Calculated properties

r2SCAN ΔSCF on r2SCAN+rVV10 geometries predicts that an O atom (in OH; bonded to H, and to Si of the surface; donating an H bond to O) of reacted H2O2 (split into OH (with H from the slab, on Si) and H2O (with no bond to the surface)) on (0001) face of SiC (4H polytype) in which every outermost silicon atom carries one hydrogen atom (coverage 1.02 per nm²) (remark: not checked against measurements; other products may be lower) has a core-level O 1s binding-energy shift (relative to O bonded to H and O in gaseous H2O2) of -4.28 eV, an initial-state part of the O 1s shift (relative to O bonded to H and O in gaseous H2O2) of -1.72 eV and a final-state (screening) part of the O 1s shift (relative to O bonded to H and O in gaseous H2O2) of -2.56 eV.